near-interfacial O_i defect in an a-Hf0.5Zr0.5O2/a-SiO2 stack, 4.0 Å from interface 1 inside amorphous Hf0.5Zr0.5O2, coordinated by 3 Hf + 1 O in the +2 charge state and by 1 Hf + 1 Si in the -2 state | DFT-r2SCAN (remark: one site in one model; a metastable level in HSE06; the glass itself may hold the carrier; includes a wider rearrangement of the stack; the defect moves or rebonds away from this site; not converged with the cell's size; its depth differs with its charge; the same calculation in HSE06 missed its lab check) | transition level above valence band of amorphous Hf0.5Zr0.5O2 (0/-1): 0.97 eV